Q: What does HSE06 ΔSCF on r2SCAN geometries give for an O atom (neighbours Ga at 1.89 Å (which has 4 O), Zn at 1.96 Å (5 O), In at 2.14 Å (4 O), Zn at 2.16 Å (5 O); 2.71 Å from the defect) at interstitial H (charge -1; as H on metal; nearest metals Zn at 1.8 Å, In at 2.0 Å, Ga at 2.8 Å, Ga at 3.1 Å and In at 3.2 Å) in amorphous InGaZnO4 (remark: not checked against measurements; a learned potential made the glass; usually not the lowest form at this charge; without the cell's charged background, about 0.2 eV higher per unit of positive charge)?
A: The core-level O 1s binding-energy shift (relative to its element's mean in the defect-free film) is 0.03 eV.